[DFT (r2SCAN)] amorphous In-Ga-Zn-O (In:Ga:Zn = 2:3:1), Ga atom (bonded to 4 O at 1.83 to 1.86 Å) (the 2nd highest in coupling of 3 such), no defects, quench #7 (remark: such values missed their lab check; a learned potential made the glass): C_Q (e²qQ/h) of ⁷¹Ga = 11.8 MHz, electric field gradient asymmetry parameter = 0.24
[DFT (r2SCAN)] Y at the Σ13 (320)[001] symmetric tilt grain boundary in fcc Cu, substituting for Cu 2.7 Å from the boundary plane, one solute atom per 0.69 nm² (remark: this method missed its lab check): segregation energy ΔE_seg from a bulk Cu substitutional site (negative if bound) = -1.43 eV